First-principles data

Ru(0001) (bare) against a-Si₃N₄ terminated by NH₂ at 4.3 per nm² and NH at 4.3 per nm², initial uptake of tetrakis(dimethylamido)titanium after the inhibitor bis(dimethylamino)dimethylsilane (100 Pa; a full layer wherever it stays), gas-phase precursor at a pressure of 10 Pa by transition-state theory on optB88-vdW//r2SCAN+rVV10 (no better than guessing on published processes) (remark: r2SCAN+rVV10 missed its lab check on sticking probabilities; first steps on ideal surfaces, not a film's selectivity; one patch of a glass that a learned potential made; the slab has a lower form; this approach missed its lab check on selectivity; uptake on Ru(0001) may be too high) -> log10 of the uptake rate on Ru(0001) over that on Si3N4 (150 °C) -14.7, log10 of the uptake rate on Ru(0001) over that on Si3N4 (250 °C) -12.5, log10 of the uptake rate on Ru(0001) over that on Si3N4 (350 °C) -10.9